crystal & case & functional & remark & activation energy from the adsorbed state [eV] & E$_{TS}$ (relative to separated reactants) [eV] & reverse activation barrier with respect to the adsorbed final state [eV] \\
\hline
α-cristobalite SiO$_{2}$(101) surface with 4.9 single silanols/nm² & etch step (*O)SiF3 + H2O(g) → *OH + SiF3(OH)(g) (H2O breaking the last Si-O back bond), in-plane cell area of 1.63 nm² & rev-vdW-DF2//r2SCAN+rVV10 & r2SCAN+rVV10 missed its lab check on barriers & 1.19 & 0.66 & 1.01 \\